Simulation summary

Fe₂Co₃ (I4/mmm) by r2SCAN meta-GGA -> average interband ε2 from 800 to 2500 nm 19.9, ⟨σ_abs⟩/V over the 700–1350 nm band for a small sphere in H₂O 6.0 μm² per μm³, ⟨σ_abs⟩/V over the 400–700 nm band for a small sphere in H₂O 13.6 μm² per μm³
ZrSnTe₄ (Cmc2₁) by HSE06 hybrid DFT -> theoretical band gap 0.5 eV
perovskite cadmium titanate (Pnma) by HSE06 hybrid DFT -> net magnetization 0.0 μB per atom
Ba2N (R-3m) by r2SCAN meta-GGA -> ρph(300 K) along the most conductive axis 48.68 μΩ·cm
Cs₂Bi₂ZnS₅ (Pnma) by a fit to the RPA's screening (on r²SCAN's bands) -> range-separation parameter 1.18 Å⁻¹
alpha-arsenic telluride (C2/m), temperature: 600, bands: hse06, doping: 19 by Boltzmann transport in two models of scattering (r²SCAN's bands fitted to HSE06's, with spin-orbit coupling) -> two-signed thermopower at 600 K 0.0 μV/K
Fe₉Ti₇O₂₄ (P1) by HSE06, on the structure from r²SCAN+U+rVV10 -> electronic contribution to the dielectric constant 5.83
Ca2ScPt7P3 (I-4m2) by r2SCAN meta-GGA -> density 11.87 g/cm3, E_compound − E_competing phases -61 meV/atom, cohesion energy 5.62 eV atom⁻¹, D(EF) 0.29 per eV per atom
CoNbO₄ (I4₁md), temperature: 300 by r²SCAN+rVV10 -> largest principal value of the r2SCAN BTE lattice thermal conductivity tensor at 300 K 11.94 W m⁻¹ K⁻¹, isotope-pure κph at T = 300 K, averaged over directions (BTE, r2SCAN) 11.68 W m⁻¹ K⁻¹, fractional four-phonon contribution to the inverse lifetime of heat-carrying phonons at 300 K from Boltzmann transport theory at the r2SCAN level 4.6 %, κ-weighted median phonon MFP (r2SCAN, BTE, 300 K) 39.0 nm, κ_lat along the a axis at 300 K from the phonon Boltzmann equation in r2SCAN 11.94 W m⁻¹ K⁻¹, phonon thermal conductivity along b at 300 K from r²SCAN Boltzmann transport calculations 11.94 W m⁻¹ K⁻¹
BaZn₂O₃ (Immm) by HSE06 hybrid DFT -> heat of formation -1.9 eV atom⁻¹
Na₂HgSiSe₄ (I4̄) by r²SCANh -> mean atomic volume 28 A^3/atom
AgMg₂InS₄ (Pmn2₁) by the Wannier-Mott model (on r²SCAN's masses and permittivity) (remark: by the Wannier-Mott model) -> theoretical Eb of the optical-gap exciton 0.11 eV